First-principles data

With PBEsol ΔSCF on r2SCAN+rVV10 geometries, we obtain for a surface Ga atom (bonded to 3 N, and to Cl of the adsorbate; 1.7 Å below the adsorbate-free surface's top heavy atom) beside reacted SiMe3Cl (split into C3H10OSi (with OH from the slab, with no bond to the surface) and Cl (on Ga)) on GaN(10-10), with one OH on each top Ga and one H on each top N (coverage 1.01 per nm²) (remark: its lab check passed, but had no case like this; its calibration, in a metal, may not carry over; other products may be lower) a Ga 2p3/2 core-level binding energy (CLBE, from the surface's pre-adsorption vacuum level, aligned to one measured peak) of 1122.37 eV.